First-principles data

DFT-PBEsol run on cubic KTaO₃ (remark: doubtful) finished: static dielectric constant = 265.1; vs experimental value: static permittivity = 242 (298 K, at 200 kHz)
DFT-r2SCAN run on Ga₆P₅As (P3m1), +6.75% shear, axes [0001] and [1-100] finished: static dielectric constant = 11.5
DFT-PBE run on SiO₂ (C2/c) finished: static dielectric constant = 4.0; vs experimental value: SiO2 (amorphous, fused silica): static permittivity = 3.78
PBE+D3(BJ) run on Be₃CS (P3m1), -2.4% (0001) biaxial strain finished: static dielectric constant = 15.1
PBE+D3(BJ) run on WMoS4 (P-6m2), -2% biaxial strain in the (0001) plane finished: static dielectric constant = 12.2
DFT-PBEsol run on NaCl-type NaH, +0.5% (001) biaxial strain finished: static dielectric constant = 9.8
DFT-PBE run on MgS (P3m1), -1% (0001) biaxial strain finished: static dielectric constant = 6.7; vs experimental value: unstrained MgS (rock salt, Fm-3m): static permittivity = 11
DFT-PBEsol run on matlockite (PbFCl) (P4/nmm), -1.5% uniaxial strain along [001] finished: static dielectric constant = 38.8
DFT-PBEsol run on Ba₂AlTaO₆ (P4/mmm), +2% (001) biaxial strain (remark: doubtful) finished: static dielectric constant = 102.8
DFT-PBEsol run on BaSnZr₂O₆ (Pmm2) finished: static dielectric constant = 73.0
DFT-PBEsol run on KPCO (R3m) finished: static dielectric constant = 6.0
DFT-PBE run on LaYS₃ (P3m1), uniaxial strain ε = +3.6% along [0001] finished: static dielectric constant = 21.9